Calculated properties

Compound	System	Theory	Remark	Result
CH3CH(CH3)OH* → CH3C(CH3)OH* + H* on Ru(0001) at a precoverage of 1.3 COD per nm²	1.59 nm² cell, cod: 1,5-cyclooctadiene	optB88-vdW//rev-vdW-DF2	the same calculation in rev-vdW-DF2 missed its lab check on clean surfaces' barriers	activation energy (E_a) relative to the adsorbed reactant state 0.93 eV
dissociation of adsorbed CHCOH into adsorbed CHCO and H on Rh(100)	-	optB88-vdW//rev-vdW-DF2	the same calculation in rev-vdW-DF2 missed its lab check	activation energy (E_a) relative to the adsorbed reactant state 1.09 eV; transition-state energy relative to the gas-phase reactant -2.79 eV